First-principles data

Al12NbTi3 (#229) by OFR2 → V/N 15 Å³ per atom
Pd2Au2Cu (C2/m) by PBEsol → formation energy -0.1 eV per atom
Sc2ZrO (Cmmm), (100) surface, 4.8 Å film by LDA → density of states N(E) averaged over approximately E_F ± 0.2 eV 1.099 states/eV per atom
Ga4As3Sb (Cm), Te substituting for Sb (site 2 of 2), 1 in 6 by LDA (remark: doubtful: it includes the strain energy of another functional's geometry) → energy of substitution 0.2 eV
Zr5TaGe4 (P4/m), neutral Zr vacancy (4-fold site), 30-atom cell, from the pure elements by vdW-DF-C09 (remark: doubtful: it includes the strain energy of another functional's geometry) → formation energy 3.2 eV
Au2Co2Ti3Hf (#8) by r2SCAN → formation energy -0.3 eV per atom
AlPdBaSi2 (#119), point defect Rb_Ba, site fraction 1/5 by PBEsol → density of states N(E) averaged over approximately E_F ± 0.4 eV 0.297 states/eV per atom
ZnCuHfMg (#216), point defect Hf_Cu[0], 32-atom host supercell, chemical potentials taken from the elemental phases by r2SCAN+SOC → formation energy 2.0 eV
Zn4CdSe2Te3 (#8) by PBEsol → average electron effective mass 0.08 m₀
PtZrSi (#186), (10-10) slab, d_slab = 14.6 Å by HSE12s → work function φ 4.9 eV
Ga2SnBi2 (I4/mmm), Pb substituting for Sn, 1 in 5 by PBEsol → density of states N(E) averaged over approximately E_F ± 0.4 eV 0.533 states/eV per atom
BiBa2I (#166) by r2SCAN → average electron effective mass 0.40 m₀
MgCd2S3 (Cm), neutral S vacancy (site 3 of 6), 36-atom cell by PBEsol → calculated largest E_g near the Fermi energy 2.018 eV, calculated energy gap between occupied and unoccupied states 2.018 eV
fergusonite samarium niobate, (110) slab, d_slab = 9.7 Å by PBEsol → surface energy γ 1.0 J m-2
PbRb2Te2 (#72), point defect In_Pb, site fraction 1/6 by HLE16 → calculated energy gap between occupied and unoccupied states 0.465 eV
ScAsS4 (#2) by rev-vdW-DF2 → average electron effective mass 0.80 m₀